DFT results

At the r2SCAN shifted to the HSE06 gap level, orthorhombic Bi1 La3 O7 [Cmcm] shows a long-wavelength index of refraction of 2.07, an electronic dielectric constant of 4.31, an index of refraction at 589 nm of 2.15, an optical anisotropy Δn in the long-wavelength limit of 0.015, an optical anisotropy Δn (589 nm) of 0.012 and an Abbe number of 18.
According to r2SCAN+rVV10 shifted to the HSE06 gap, rhombohedral Mo1 S1 Te1 [R3m] has a long-wavelength index of refraction of 3.80, an electronic dielectric constant of 14.5, an index of refraction at 589 nm of 5.08, an optical anisotropy Δn in the long-wavelength limit of 0.859, an optical anisotropy Δn (589 nm) of 1.521 and an energy at which direct absorption first reaches 1 per micrometre of 1.84 eV.
At the r2SCAN+rVV10 shifted to the HSE06 gap level, monoclinic Cu2 Hg1 Se2 Si1 Te2 [C2] shows a long-wavelength index of refraction of 3.25, an electronic dielectric constant of 10.6, an index of refraction at 589 nm of 3.68, an optical anisotropy Δn in the long-wavelength limit of 0.032, an optical anisotropy Δn (589 nm) of 0.128 and an energy at which direct absorption first reaches 1 per micrometre of 0.92 eV.
At the r2SCAN+rVV10 shifted to the HSE06 gap level, orthorhombic KBi(C2O4)2·5H2O [Fdd2] shows a long-wavelength index of refraction of 1.64, an electronic dielectric constant of 2.70, an index of refraction at 589 nm of 1.67, an optical anisotropy Δn in the long-wavelength limit of 0.039, an optical anisotropy Δn (589 nm) of 0.048 and an Abbe number of 39.
According to r2SCAN+U shifted to the HSE06 gap, monoclinic Co1 Li4 Mn1 O6 [C2] has a long-wavelength index of refraction of 2.33, an electronic dielectric constant of 5.41, an index of refraction at 589 nm of 2.48, an optical anisotropy Δn in the long-wavelength limit of 0.217, an optical anisotropy Δn (589 nm) of 0.275 and an Abbe number of 10.
At the r2SCAN shifted to the HSE06 gap level, hexagonal La1 O19 Ta7 [P-6c2] shows a long-wavelength index of refraction of 2.16, an electronic dielectric constant of 4.67, an index of refraction at 589 nm of 2.22, an optical anisotropy Δn in the long-wavelength limit of 0.066, an optical anisotropy Δn (589 nm) of 0.076 and an Abbe number of 29.
At the r2SCAN+rVV10 shifted to the HSE06 gap level, cubic As2 Ba4 Se1 [Fd-3m] shows a long-wavelength index of refraction of 2.34, an electronic dielectric constant of 5.49, an index of refraction at 589 nm of 2.72, an energy at which direct absorption first reaches 1 per micrometre of 2.27 eV, a calculated offset of the absorption onset above the band gap of 0.61 eV and an energy at which direct absorption first reaches 10 per micrometre of 2.54 eV.
At the r2SCAN shifted to the HSE06 gap level, orthorhombic Bi3 O7 Ru1 [C222_1] shows a long-wavelength index of refraction of 3.24, an electronic dielectric constant of 10.5, an index of refraction at 589 nm of 2.05, an optical anisotropy Δn in the long-wavelength limit of 0.243, an optical anisotropy Δn (589 nm) of 0.602 and an energy at which direct absorption first reaches 1 per micrometre of 1.24 eV.